[GGA-PBEsol] Rh2Al5 (space group No. 194), Mo_Rh defect (12-fold site), substitution level 1/8: density of electronic states g(E) within roughly 0.4 eV on either side of the Fermi level = 0.323 states/eV per atom
[r2SCAN+rVV10] Zn2TiO4 (space group No. 95), Si_Zn defect (6-fold site), substitution level 1/8: M_tot per cell = 2 Bohr magnetons, max. atomic spin moment m_s = 0.665 Bohr magnetons
[HISS] In4S3Se3 (space group No. 8), P_Se defect (site 2 of 3), substitution level 1/9: calculated occupied-unoccupied gap = 1.617 eV, M_tot per cell = 1 Bohr magnetons, max. atomic spin moment m_s = 0.576 Bohr magnetons
[GGA-PBEsol] NbPt5Cu2 (space group C2/m), neutral Nb-on-Pt antisite (next to 4 Nb and 8 Pt), 32-atom cell (remark: doubtful: it relaxed to a cell whose proportions differ from the given one's by over 8%): density of electronic states g(E) within roughly 0.4 eV on either side of the Fermi level = 0.602 states/eV per atom
[HSE] Ti3ZnAl (001) surface (space group No. 63), 7.8-Å-thick slab: E_vac − E_F = 3.82 eV
[GGA-PBEsol] D019 WIr3 (space group No. 194), Fe_Ir defect, substitution level 1/18: energy of substitution = 0.20 eV
[r²SCAN] Ta3Al2C (space group No. 213), Si_Al defect, substitution level 1/8: lattice parameter a = 7.039 angstrom, mean dopant–neighbour distance over the 12 closest atoms = 2.841 angstrom, relative change in mean atomic volume = -0.820 %
[MS-B86bl] Cs2BaZn2S4 (space group No. 12): calculated energy band gap = 2.69 eV
[PET-OMat-S (machine-learned potential)] SrInP (space group P4/nmm): K_0 = 35 GPa
[HSE] TaWSi4 (space group No. 123): density of electronic states g(E) within roughly 0.2 eV on either side of the Fermi level = 0.172 states/eV per atom
[GGA-PBEsol] V2RhGa (space group No. 139), Zn_Ga defect, substitution level 1/8: density of electronic states g(E) within roughly 0.4 eV on either side of the Fermi level = 0.786 states/eV per atom
[HSE] orthorhombic MgGeN2 (space group Pna21), Au substituting for Mg, 1 in 8: lattice parameter a = 5.494 angstrom, lattice parameter b = 6.682 angstrom, unit cell dimension c = 5.172 angstrom, mean dopant–neighbour distance over the 4 closest atoms = 2.249 angstrom, relative change in mean atomic volume = 1.443 %